Compound & Symmetry & Theory & Cell volume per atom [Å³/atom] \\
\hline
ScGe & I41/amd & r2SCAN meta-GGA & 19 \\